PtNi3Cu2Al4(11-20) in P3m1, #156, 6.0 Å film by r2SCAN -> electron work function 4.69 eV
SrMgIn3 in F222 by PET-OMat-S (machine-learned potential) -> bulk modulus B0 35 GPa
K2AgAs in Cmcm, #63, point defect Mn(Ag), 12.5% Mn by r2SCAN -> lattice constant a 10.03 angstrom, cell parameter along the b axis 7.943 angstrom, c 5.985 angstrom, average distance from the impurity site to the 2 nearest atoms 2.442 angstrom, per-atom volume change ΔV/V0 0.263 %
Sr4As2Te in I41/amd, #141, point defect V(As)[0], 28-atom cell by LC-ωPBE -> total spin magnetic moment of the cell 1 Bohr magnetons, maximum site-projected spin moment 0.012 Bohr magnetons
Ti2PS2 in R-3m, #166, vanadium incorporated on the Ti sublattice, 1 in 14 by rVV10 -> substitution energy 1.37 eV
FeNi6Ge in P4/mmm, #123, point defect Pt(Fe), 1 in 4 by r2SCAN+rVV10 -> D(E) averaged from about 0.4 eV below to about 0.4 eV above EF 0.714 states/eV per atom, spin polarisation near the Fermi level -48.94 %, total spin magnetic moment of the cell 22.12 Bohr magnetons, maximum site-projected spin moment 3.263 Bohr magnetons
ZrS2Br2 in P-1, #2, 2D slab, 4 layers by LDA -> E_vac − E_CBM 4.91 eV
HfZrBiSb in P-3m1, (11-20) surface, 8.2 Å film by HSE06 (remark: doubtful: it includes the strain energy of another functional's geometry) -> γ_surf 1.06 J m⁻²
TaVRh6 in P4/mmm, #123 by PBEsol -> D(E) averaged from about 0.4 eV below to about 0.4 eV above EF 0.641 states/eV per atom
TiNbSi(10-10) in P-62m, #189, 5.9 Å film by r2SCAN -> D(E) averaged from about 0.2 eV below to about 0.2 eV above EF 1.106 states/eV per atom
LaZnGe in Cmcm, #63 by r2SCAN -> D(E) averaged from about 0.4 eV below to about 0.4 eV above EF 0.552 states/eV per atom, shear modulus (VRH average) 58.49 GPa, VRH-averaged elastic modulus E 140.2 GPa, Poisson's ratio (Hill) 0.198, longitudinal wave velocity of the polycrystalline aggregate 4.843 km/s, transverse elastic wave velocity in the polycrystal 2.971 km/s
SrAl12 in C2/m, #12, point defect Ga(Al) (site 3 of 3), 1 in 24 by r2SCAN+SOC -> D(E) averaged from about 0.4 eV below to about 0.4 eV above EF 0.388 states/eV per atom